According to scalar-relativistic r²SCAN, an isolated neutral Re–Tl atom pair (for the lowest-energy unrestricted determinant found) has an expectation value of the total spin-squared operator S² at r = 1 Å of 2.01, an expectation value of the total spin-squared operator S² at r = 1.1 Å of 2.01, an expectation value of the total spin-squared operator S² at r = 1.2 Å of 2.01, an expectation value of the total spin-squared operator S² at r = 1.3 Å of 2.01, an expectation value of the total spin-squared operator S² at r = 1.4 Å of 2.21 and an expectation value of the total spin-squared operator S² at r = 1.5 Å of 2.13.